First-principles data

LDA predicts that trigonal Zn₃BeS₄ (P3m1) has a hole conductivity effective mass (directional harmonic mean) of 0.476 m0.